Simulation summary

Within DFT-PBE, a slab cut parallel to the (010) plane of PtSi (platinum silicide) (roughly 7 Å in thickness, outermost Pt sites occupied by Pd) is found to have a calculated VBM–CBM gap of 0.00 eV.